Computed values

* Al(CH3)3 adsorbed on Al-terminated RuAl(100) precovered with 5.6 Cl per nm², 1.07 nm² cell: RPBE//rev-vdW-DF2 (remark: the same calculation in rev-vdW-DF2 missed its lab check on clean surfaces; the search may have missed a lower arrangement of the layer) adsorption energy (negative if bound) -0.07 eV, change in adsorption energy from the clean surface (positive if weaker) 0.48 eV
* H2 on the unpassivated, Ti-terminated (111) surface of TiN, not dissociated, surface concentration 1.08E14 cm-2: r2SCAN+rVV10 (remark: this method missed its lab check; the slab's magnetism is unchecked; the slab's magnetism is probably much exaggerated; at best metastable, as a reacted form is lower in r2SCAN+rVV10) adsorption energy (negative if bound) -0.50 eV
* Ni(iPr-amd)2 adsorbed on Ni/Si-terminated NiSi(111) precovered with 3.9 Cl per nm², 1.54 nm² cell, iPr-amd: N,N'-diisopropylacetamidinate: optB88-vdW//rev-vdW-DF2 (remark: the same calculation in rev-vdW-DF2 missed its lab check on clean surfaces; the surface itself rearranges; the layer rearranges into a higher form than its reference, and a lower one may exist; an adsorbed state may be short-lived; the search may have missed a lower arrangement of the layer) adsorption energy (negative if bound) -2.63 eV
* cyclo[CH2CH2CH2CH2CH2CH2CH2CH2] adsorbed on an Al/Cu-terminated η2-CuAl(001) slab (axes b < c < a): rev-vdW-DF2 (remark: this method missed its lab check) adsorption energy (negative if bound) -0.58 eV, formation energy (against CH4(g) and H2(g)) 4.89 eV
* atomic Br adsorbed on Si-terminated TaSi2(10-12) precovered with 15.7 Si per nm², 1.53 nm² cell: RPBE//rev-vdW-DF2 (remark: the same calculation in rev-vdW-DF2 missed its lab check on clean surfaces; the surface itself rearranges; the layer rearranges into a lower form than its reference; the layer has a lower arrangement that the search missed; the layer is metastable) adsorption energy (negative if bound) -2.88 eV
* SF6 on non-crystalline HfO2 with 6.7 F per nm², not dissociated, surface concentration 0.84E14 cm-2: rev-vdW-DF2//r2SCAN+rVV10 (remark: not checked against measurements; one small patch, and a learned potential made the glass; the surface is metastable, as it has a lower form) adsorption energy (negative if bound) -0.36 eV
* adsorbed W(CO)6 on fluorinated bixbyite-phase In2O3(111) with a bridging F density of 3.4 nm⁻², not dissociated, surface concentration 0.56E14 cm-2: r2SCAN+rVV10 (remark: not checked against measurements) adsorption energy (negative if bound) -0.72 eV
* adsorbed CH3Br on Si-terminated Mo5Si3(110): optB88-vdW//rev-vdW-DF2 (remark: the same calculation in rev-vdW-DF2 missed its lab check) adsorption energy (negative if bound) -0.62 eV, formation energy (against CH4(g), HBr(g) and H2(g)) 0.12 eV
* HF* on Si-terminated ZrSi2(021) (c < a < b): optB88-vdW//rev-vdW-DF2 (remark: the same calculation in rev-vdW-DF2 missed its lab check) adsorption energy (negative if bound) -0.46 eV
* H2O on CH2CHCH2-precovered Ir(111) (2.9 CH2CHCH2/nm²), periodic surface cell of 1.03 square nanometres: optB88-vdW//rev-vdW-DF2 (remark: the same calculation in rev-vdW-DF2 missed its lab check on clean surfaces) adsorption energy (negative if bound) -0.39 eV
* NH2 on the fully Si–OH terminated Si(111) surface, not dissociated, surface concentration 0.87E14 cm-2: RPBE-D3//r2SCAN+rVV10 (remark: not checked against measurements; an idealized termination) adsorption energy (negative if bound) -1.66 eV
* MgCp2 adsorbed on hydroxylated hexagonal La2O3(0001), with 10.0 OH per nm², not dissociated, surface concentration 0.83E14 cm-2: HSE06-D3//r2SCAN+rVV10 (remark: not checked against measurements; partly dissociated, with a bond stretched by over 18%; one of several forms of this termination; the surface is metastable, as it has a lower form; a bond of the surface opens) adsorption energy (negative if bound) -2.02 eV
* H2O/CoAl(110) adsorption system (Al/Co-terminated, 6.6 AlCl/nm² preadsorbed), periodic surface cell of 0.91 square nanometres: r2SCAN+rVV10//rev-vdW-DF2 (remark: the same calculation in rev-vdW-DF2 missed its lab check on clean surfaces; an adsorbed state may be short-lived; the slab's lower magnetic state isn't used) adsorption energy (negative if bound) -0.50 eV, change in adsorption energy from the clean surface (positive if weaker) -0.01 eV
* SiH3Cl adsorbed on Si-terminated NbSi2(10-12) precovered with 6.5 Br per nm², periodic surface cell of 1.53 square nanometres: rev-vdW-DF2 (remark: this method missed its lab check on clean surfaces; the surface itself rearranges) adsorption energy (negative if bound) -0.29 eV
* Me2NH/GaSb(110) (clean surface), not dissociated, surface concentration 0.63E14 cm-2: rev-vdW-DF2//r2SCAN+rVV10 (remark: the same calculation in r2SCAN+rVV10 missed its lab check) adsorption energy (negative if bound) -1.18 eV
* NiCl2 adsorbed on silicon-terminated NiSi2(111) after deposition of 15.6 at./nm² of silicon, periodic surface cell of 1.15 square nanometres: r2SCAN+rVV10//rev-vdW-DF2 (remark: the same calculation in rev-vdW-DF2 missed its lab check on clean surfaces; an adsorbed state may be short-lived; it may split as it lands) adsorption energy (negative if bound) -2.91 eV, change in adsorption energy from the clean surface (positive if weaker) -0.14 eV
* Cu(acac)2 adsorbed on Al-terminated θ-CuAl2(001) precovered with 5.5 C2H5 per nm², 1.83 nm² cell, acac: acetylacetonate: RPBE//rev-vdW-DF2 (remark: the same calculation in rev-vdW-DF2 missed its lab check on clean surfaces; the surface itself rearranges; the layer rearranges into a higher form than its reference, and a lower one may exist; an adsorbed state may be short-lived; it may split as it lands) adsorption energy (negative if bound) 3.86 eV
* CH3 adsorbed on the clean m-ZrO2(-111) surface, not dissociated, surface concentration 0.75E14 cm-2: RPBE-D3//r2SCAN+rVV10 (remark: not checked against measurements) adsorption energy (negative if bound) -0.42 eV
* N2 on the fluorinated anatase TiO2(101) surface, terminal F 5.2 nm⁻², bridging F 5.2 nm⁻², not dissociated, surface concentration 0.86E14 cm-2: ωB97M-V//r2SCAN+rVV10 (remark: not checked against measurements) adsorption energy (negative if bound) -0.14 eV
* acetylacetone (enol) adsorbed on Cu(100), with half a layer of Cl in fourfold hollows (c(2×2)), not dissociated, surface concentration 0.99E14 cm-2: r2SCAN+rVV10 (remark: not checked against measurements) adsorption energy (negative if bound) -0.46 eV
* CH3I on the Al-terminated (110) surface of D0₂₃ ZrAl3: RPBE//rev-vdW-DF2 (remark: the same calculation in rev-vdW-DF2 missed its lab check) adsorption energy (negative if bound) -0.06 eV, formation energy (against CH4(g), HI(g) and H2(g)) 0.68 eV
* atomic N adsorbed on fluorinated bixbyite Y2O3(111), with 9.3 F per nm², 0.52 adsorbates per nm²: r2SCAN+rVV10 (remark: not checked against measurements; one of several forms of this termination; a bond of the surface opens) adsorption energy (negative if bound) -1.58 eV, adsorption energy (against half a free N2 molecule) 3.21 eV
* TaF4 adsorbed on the C2H5-precovered Al-terminated Al3Ta(110) surface (2.9 C2H5/nm²), periodic surface cell of 1.4 square nanometres: rev-vdW-DF2 (remark: this method missed its lab check on clean surfaces) adsorption energy (negative if bound) -3.13 eV, change in adsorption energy from the clean surface (positive if weaker) -0.04 eV
* CH3C(CH3)NH on Hf/N-terminated HfN(100): rev-vdW-DF2 (remark: this method missed its lab check) adsorption energy (negative if bound) -1.78 eV, formation energy (against CH4(g), NH3(g) and H2(g)) 1.35 eV